PBE0-D3(BJ) on r²SCAN+rVV10 geometries run on amorphous organosilicate dielectric (SiCOH) containing one -CH3 group per silicon atom (simulated as Si22C22O33H66), one HF molecule, at the bottleneck of one simulation cell, centered 1.32 Å from the nearest atom of the unperturbed glass, shortest guest–host contact H···O 1.54 Å (remark: not checked against measurements; the glass is a bond-switching model; a lower path may be missing) finished: permeation energy barrier ΔE_perm (top of the easiest pathway through the glass, with the free gas as zero) = -0.06 eV, energy barrier for diffusion along the easiest path through the glass (highest point minus lowest-energy site) = 0.41 eV
r²SCAN on r²SCAN+rVV10 geometries run on hydrogenated amorphous silicon carbonitride (SiCN:H) with 39% H (modelled as Si36N22C28H54), one Kr atom, at one cell's bottleneck, centred 1.69 Å from the nearest atom of the undisturbed glass, closest contact Kr to H 2.72 Å (remark: not checked against measurements; the glass is a bond-switching model) finished: permeation energy barrier ΔE_perm (top of the easiest pathway through the glass, with the free gas as zero) = 0.55 eV, energy barrier for diffusion along the easiest path through the glass (highest point minus lowest-energy site) = 0.62 eV
rev-vdW-DF2 on r²SCAN+rVV10 geometries run on a-Si2N2O, one Kr atom, bottleneck in one amorphous cell, ringed by 6 Si, 5 N and 1 O atoms, centred 1.81 Å from the closest atom of the unperturbed matrix, shortest contact d(Kr–N) = 2.46 Å (remark: not checked against measurements; a learned potential made the glass) finished: permeation energy barrier ΔE_perm (top of the easiest pathway through the glass, with the free gas as zero) = 5.74 eV, energy barrier for diffusion along the easiest path through the glass (highest point minus lowest-energy site) = 4.20 eV
rev-vdW-DF2 on r²SCAN+rVV10 geometries run on a-Si4O5N2, one Ne atom, passing through a ring of 6 Si, 3 N and 3 O at one periodic cell's bottleneck, centred 2.05 Å from the nearest atom of the undisturbed structure, closest contact 2.38 Å between Ne of the gas and O of the glass (remark: not checked against measurements; a learned potential made the glass; the top is approximate, as no saddle converged) finished: permeation energy barrier ΔE_perm (top of the easiest pathway through the glass, with the free gas as zero) = 0.70 eV, energy barrier for diffusion along the easiest path through the glass (highest point minus lowest-energy site) = 0.82 eV
r²SCAN+rVV10 run on a-SiO2, one NH3 molecule, bottleneck of one cell, ring = 9 Si + 9 O, d(bottleneck center–nearest atom) = 2.48 Å in the unperturbed host, guest–host d_min = 2.27 Å for H···O (remark: not checked against measurements; a learned potential made the glass) finished: permeation energy barrier ΔE_perm (top of the easiest pathway through the glass, with the free gas as zero) = -0.05 eV, energy barrier for diffusion along the easiest path through the glass (highest point minus lowest-energy site) = 0.76 eV, ΔZPE (permeation barrier) = 0.07 eV
PBE0-D3(BJ) on r²SCAN+rVV10 geometries run on amorphous sp²-bonded BN, one Ne atom, at one cell's bottleneck, in a ring of 7 B and 7 N atoms, centred 1.63 Å from the nearest atom of the undisturbed glass, closest contact Ne to N 2.33 Å (remark: not checked against measurements; the glass is a bond-switching model; bonds of the glass change) finished: permeation energy barrier ΔE_perm (top of the easiest pathway through the glass, with the free gas as zero) = 1.72 eV, energy barrier for diffusion along the easiest path through the glass (highest point minus lowest-energy site) = 1.81 eV
r²SCAN+rVV10 run on a-ZrO2, one N2 molecule, bottleneck of one cell, ring = 5 Zr + 5 O, d(bottleneck center–nearest atom) = 1.2 Å in the unperturbed host, guest–host d_min = 2.25 Å for N···O (remark: not checked against measurements; a learned potential made the glass; bonds of the glass change; for the intact gas, which may also react with the glass; a lower path may be missing) finished: permeation energy barrier ΔE_perm (top of the easiest pathway through the glass, with the free gas as zero) = 4.68 eV, energy barrier for diffusion along the easiest path through the glass (highest point minus lowest-energy site) = 3.61 eV, ΔZPE (permeation barrier) = 0.07 eV
PBE0-D3(BJ) on r²SCAN+rVV10 geometries run on SiN:H (amorphous, H content 20 at.%, model Si44N62H26), one CH4 molecule, bottleneck of one cell, ring = 6 Si + 6 N, d(bottleneck center–nearest atom) = 0.89 Å in the unperturbed host, guest–host d_min = 1.86 Å for H···N (remark: not checked against measurements; the glass is a bond-switching model) finished: permeation energy barrier ΔE_perm (top of the easiest pathway through the glass, with the free gas as zero) = 4.20 eV, energy barrier for diffusion along the easiest path through the glass (highest point minus lowest-energy site) = 4.68 eV
rev-vdW-DF2 on r²SCAN+rVV10 geometries run on a-InGaZnO4, one He atom, at one cell's bottleneck, in a ring of 1 Ga, 1 In, 2 Zn and 4 O atoms, centred 1.58 Å from the nearest atom of the undisturbed glass, closest contact He to Zn 1.85 Å (remark: not checked against measurements; a learned potential made the glass) finished: permeation energy barrier ΔE_perm (top of the easiest pathway through the glass, with the free gas as zero) = 1.83 eV, energy barrier for diffusion along the easiest path through the glass (highest point minus lowest-energy site) = 1.58 eV
PBE0-D3(BJ) on r²SCAN+rVV10 geometries run on hydrogenated amorphous carbon (a-C:H) with 36% H (modelled as C96H54), one H2 molecule, at one cell's bottleneck, in a ring of 26 C atoms, centred 1.43 Å from the nearest atom of the undisturbed glass, closest contact H to H 1.68 Å (remark: the same calculation in r2SCAN+rVV10 missed its lab check on average over such films; the glass is a bond-switching model) finished: permeation energy barrier ΔE_perm (top of the easiest pathway through the glass, with the free gas as zero) = 0.69 eV, energy barrier for diffusion along the easiest path through the glass (highest point minus lowest-energy site) = 0.83 eV
rev-vdW-DF2 on r²SCAN+rVV10 geometries run on F-doped silicon oxide (SiOF) with 7 at.% F (amorphous Si36F8O68 model), one Cl2 molecule, bottleneck of one cell, ring = 9 Si + 9 O, d(bottleneck center–nearest atom) = 2.36 Å in the unperturbed host, guest–host d_min = 2.72 Å for Cl···O (remark: not checked against measurements; the glass is a bond-switching model) finished: permeation energy barrier ΔE_perm (top of the easiest pathway through the glass, with the free gas as zero) = 1.06 eV, energy barrier for diffusion along the easiest path through the glass (highest point minus lowest-energy site) = 1.48 eV
PBE0-D3(BJ) on r²SCAN+rVV10 geometries run on organosilicate glass (SiCOH) in porous form (methyl:Si = 2:3, cell formula Si27C18O45H54), one Ar atom (remark: not checked against measurements; the glass is a bond-switching model; in some cells the top is approximate, as no saddle converged) finished: overall permeation barrier along the optimal minimum-energy path (MEP) through the glass, referenced to the isolated gas species (5-cell median) = -0.10 eV, median diffusion activation energy E_D (5 cells, maximum along the most favourable pathway through the glass, measured from the most stable site) = 0.07 eV
r²SCAN+rVV10 run on a-Si3N4, one He atom, bottleneck of one cell, ring = 4 Si + 4 N, d(bottleneck center–nearest atom) = 1.39 Å in the unperturbed host, guest–host d_min = 2.04 Å for He···N (remark: not checked against measurements; a learned potential made the glass) finished: permeation energy barrier ΔE_perm (top of the easiest pathway through the glass, with the free gas as zero) = 2.21 eV, energy barrier for diffusion along the easiest path through the glass (highest point minus lowest-energy site) = 2.10 eV, ΔZPE (permeation barrier) = 0.09 eV
rev-vdW-DF2 on r²SCAN+rVV10 geometries run on a-SiOCN (11 at.% H, Si40O40N18C10H14 supercell), one Kr atom (remark: not checked against measurements; the glass is a bond-switching model) finished: overall permeation barrier along the optimal minimum-energy path (MEP) through the glass, referenced to the isolated gas species (5-cell median) = 1.65 eV, median diffusion activation energy E_D (5 cells, maximum along the most favourable pathway through the glass, measured from the most stable site) = 1.97 eV
r²SCAN on r²SCAN+rVV10 geometries run on Si30C10O55H30 model of organosilicate glass (SiCOH) with a methyl-to-silicon ratio of 1:3, one triplet O2 molecule, at the limiting constriction of one model cell, a ring with 11 Si and 11 O, centered 1.31 Å from the closest atom of the gas-free glass, tightest contact O–H at 2.35 Å (remark: not checked against measurements; the glass is a bond-switching model; the search can miss sites where the gas takes an electron or reacts) finished: permeation energy barrier ΔE_perm (top of the easiest pathway through the glass, with the free gas as zero) = 0.53 eV, energy barrier for diffusion along the easiest path through the glass (highest point minus lowest-energy site) = 0.61 eV
rev-vdW-DF2 on r²SCAN+rVV10 geometries run on amorphous Al2SiO5, one H2O molecule, at one cell's bottleneck, centred 1.8 Å from the nearest atom of the undisturbed glass, closest contact H to O 1.56 Å (remark: not checked against measurements; a learned potential made the glass; bonds of the glass change; for the intact gas, which may also react with the glass) finished: permeation energy barrier ΔE_perm (top of the easiest pathway through the glass, with the free gas as zero) = 0.95 eV, energy barrier for diffusion along the easiest path through the glass (highest point minus lowest-energy site) = 2.56 eV
r²SCAN on r²SCAN+rVV10 geometries run on a-Ta2O5, one H2 molecule, bottleneck of one cell, ring = 8 Ta + 8 O, d(bottleneck center–nearest atom) = 1.5 Å in the unperturbed host, guest–host d_min = 1.86 Å for H···O (remark: not checked against measurements; a learned potential made the glass; bonds of the glass change; a lower path may be missing; the top is approximate, as no saddle converged) finished: permeation energy barrier ΔE_perm (top of the easiest pathway through the glass, with the free gas as zero) = 1.17 eV, energy barrier for diffusion along the easiest path through the glass (highest point minus lowest-energy site) = 1.14 eV
PBE0-D3(BJ) on r²SCAN+rVV10 geometries run on a-AlN, one Ne atom, bottleneck site of one supercell, within a ring formed by 4 Al and 4 N atoms, centred 1.68 Å from the closest atom of the undistorted network, shortest contact Ne···Al = 2.04 Å (remark: not checked against measurements; a learned potential made the glass; bonds of the glass change) finished: permeation energy barrier ΔE_perm (top of the easiest pathway through the glass, with the free gas as zero) = 3.93 eV, energy barrier for diffusion along the easiest path through the glass (highest point minus lowest-energy site) = 2.66 eV
rev-vdW-DF2 on r²SCAN+rVV10 geometries run on a-ZrSiO4, one He atom, passing through a ring of 2 Zr, 3 Si and 5 O at one periodic cell's bottleneck, centred 1.96 Å from the nearest atom of the undisturbed structure, closest contact 2.18 Å between He of the gas and O of the glass (remark: the same calculation in r2SCAN+rVV10 missed its lab check on average over such films; a learned potential made the glass) finished: permeation energy barrier ΔE_perm (top of the easiest pathway through the glass, with the free gas as zero) = 0.77 eV, energy barrier for diffusion along the easiest path through the glass (highest point minus lowest-energy site) = 0.75 eV
rev-vdW-DF2 on r²SCAN+rVV10 geometries run on borophosphosilicate glass with three B and two P to 14 Si (modelled as Si28B6P4O75), one Xe atom, at one cell's bottleneck, in a ring of 5 Si, 2 P and 7 O atoms, centred 0.87 Å from the nearest atom of the undisturbed glass, closest contact Xe to O 2.87 Å (remark: not checked against measurements; the glass is a bond-switching model; bonds of the glass change; counted from a lower form of the glass) finished: permeation energy barrier ΔE_perm (top of the easiest pathway through the glass, with the free gas as zero) = 1.98 eV, energy barrier for diffusion along the easiest path through the glass (highest point minus lowest-energy site) = 2.05 eV
r²SCAN+rVV10 run on amorphous silicon oxycarbide with 9% C and no H (modelled as Si42C10O64), one He atom, at one cell's bottleneck, in a ring of 9 Si and 9 O atoms, centred 2.43 Å from the nearest atom of the undisturbed glass, closest contact He to O 2.46 Å (remark: not checked against measurements; the glass is a bond-switching model) finished: permeation energy barrier ΔE_perm (top of the easiest pathway through the glass, with the free gas as zero) = 0.06 eV, energy barrier for diffusion along the easiest path through the glass (highest point minus lowest-energy site) = 0.11 eV, ΔZPE (permeation barrier) = 0.03 eV
rev-vdW-DF2 on r²SCAN+rVV10 geometries run on amorphous SiC:H dielectric whose H atomic fraction is 42% (represented by Si40C44H60), one NO molecule, at the bottleneck of one simulation cell, centered 1.61 Å from the nearest atom of the unperturbed glass, shortest guest–host contact N···H 1.92 Å (remark: not checked against measurements; the glass is a bond-switching model; the search can miss sites where the gas takes an electron or reacts; for the intact gas, which may also react with the glass) finished: permeation energy barrier ΔE_perm (top of the easiest pathway through the glass, with the free gas as zero) = 0.82 eV, energy barrier for diffusion along the easiest path through the glass (highest point minus lowest-energy site) = 1.02 eV
r²SCAN on r²SCAN+rVV10 geometries run on amorphous SiBCN with 8% H (modelled as Si28B24N54C8H10), one CH4 molecule, at one cell's bottleneck, in a ring of 5 Si, 3 B, 2 C and 6 N atoms, centred 1.58 Å from the nearest atom of the undisturbed glass, closest contact H to B 1.81 Å (remark: not checked against measurements; the glass is a bond-switching model; for the intact gas, which may also react with the glass) finished: permeation energy barrier ΔE_perm (top of the easiest pathway through the glass, with the free gas as zero) = 1.99 eV, energy barrier for diffusion along the easiest path through the glass (highest point minus lowest-energy site) = 2.13 eV
rev-vdW-DF2 on r²SCAN+rVV10 geometries run on non-crystalline SiCN hydrogenated to 21 at.% H (cell formula Si46N32C26H28), one NO molecule, at the bottleneck window of one cell, a ring made up of 11 Si, 7 C and 4 N, centered 1.89 Å from the nearest atom of the guest-free glass, shortest contact r(O···H) = 2.05 Å (remark: not checked against measurements; the glass is a bond-switching model; the search can miss sites where the gas takes an electron or reacts; for the intact gas, which may also react with the glass) finished: permeation energy barrier ΔE_perm (top of the easiest pathway through the glass, with the free gas as zero) = 0.35 eV, energy barrier for diffusion along the easiest path through the glass (highest point minus lowest-energy site) = 0.70 eV
rev-vdW-DF2 on r²SCAN+rVV10 geometries run on amorphous SiO2 (OH/Si = 1/6, modeled as Si36O75H6), one CO2 molecule, at the bottleneck of one simulation cell, centered 0.7 Å from the nearest atom of the unperturbed glass, shortest guest–host contact O···H 1.97 Å (remark: not checked against measurements; the glass is a bond-switching model; a lower path may be missing) finished: permeation energy barrier ΔE_perm (top of the easiest pathway through the glass, with the free gas as zero) = 0.56 eV, energy barrier for diffusion along the easiest path through the glass (highest point minus lowest-energy site) = 0.86 eV
PBE0-D3(BJ) on r²SCAN+rVV10 geometries run on a-HfSiO4, one Kr atom (remark: not checked against measurements; a learned potential made the glass; in some cells the top is approximate, as no saddle converged) finished: overall permeation barrier along the optimal minimum-energy path (MEP) through the glass, referenced to the isolated gas species (5-cell median) = 2.67 eV, median diffusion activation energy E_D (5 cells, maximum along the most favourable pathway through the glass, measured from the most stable site) = 2.44 eV
rev-vdW-DF2 on r²SCAN+rVV10 geometries run on a-Al2O3, one He atom, bottleneck of one cell, ring = 4 Al + 4 O, d(bottleneck center–nearest atom) = 1.82 Å in the unperturbed host, guest–host d_min = 1.96 Å for He···O (remark: not checked against measurements; a learned potential made the glass) finished: permeation energy barrier ΔE_perm (top of the easiest pathway through the glass, with the free gas as zero) = 2.02 eV, energy barrier for diffusion along the easiest path through the glass (highest point minus lowest-energy site) = 1.93 eV